Computed values

compound	symmetry	case	functional	remark	result
HfAuAl	F-43m	neutral Hf interstitial, 48-atom cell	MS1	doubtful: the moment doesn't fit the electron count, so bands are partly filled on this k-mesh	total spin moment m<sub>s</sub> of the cell 2.753 Bohr magnetons; maximum spin magnetic moment on a single atom 0.996 Bohr magnetons
InGa<sub>2</sub>AlAs<sub>4</sub>	Pm	neutral As monovacancy (next to 2 Al, 1 Ga and 1 In), 32-atom supercell, elemental reference states	PET-OMat-S (machine-learned potential)	-	defect formation enthalpy ΔH<sub>f</sub> 2.63 eV
Hf3ZrS6Se2	Pm	neutral S interstitial, 24-atom cell	r²SCAN+SOC	-	theoretical widest band gap in the vicinity of the Fermi level 0.988 eV; theoretical gap between the highest occupied and lowest unoccupied levels 0.988 eV
IrCuZnGa	I-4m2	(100) surface, 5.7 Å film	hybrid DFT (HSE06)	-	work function Φ 4.49 eV
SrBiVO<sub>5</sub>	P-1	neutral vanadium monovacancy, 32-atom simulation cell	hybrid DFT (HSE06)	-	mean radial displacement of the defect's first coordination shell (positive outward) -0.398 angstrom; largest displacement of a host atom 1.656 angstrom
Y<sub>6</sub>AlTe<sub>2</sub>	P-62m	-	r²SCAN+SOC	doubtful: it includes the strain energy of another functional's geometry	formation enthalpy -0.80 eV/atom
CoCuSnBi	P3m1	-	DFT-LDA	-	average DOS within approximately ±0.4 eV of the Fermi level 0.685 states/eV per atom
CrAg<sub>3</sub>Se<sub>4</sub>	P-43m	-	DFT (PBEsol)	-	average DOS within approximately ±0.4 eV of the Fermi level 0.468 states/eV per atom; electron spin polarization in an energy window around E<sub>F</sub> 55.30 %; maximum spin magnetic moment on a single atom 1.477 Bohr magnetons
ScHf<sub>5</sub>C<sub>6</sub>	C2/m	Zr substitutional on Hf (site 1 of 3), 1 in every 20 substituted	DFT (r2SCAN)	-	energy of substitution 0.19 eV
Cd<sub>2</sub>HgSeTe<sub>2</sub>(010)	Cm	4.5 Å thin film	N12-SX	-	theoretical band gap 2.42 eV
NiAu<sub>5</sub>In<sub>4</sub>	C2/m	-	MACE-MPA-0 (machine-learned potential)	-	wavenumber of the lowest-lying optical phonon at the Brillouin zone centre (negative if imaginary) 31.44 1/cm
ScIrCoGa	F-43m	-	PBEsol+DMFT	-	maximum long-time d-shell magnetic moment in the paramagnetic phase 0.177 Bohr magnetons; largest equal-time local magnetic moment of any d shell 1.431 Bohr magnetons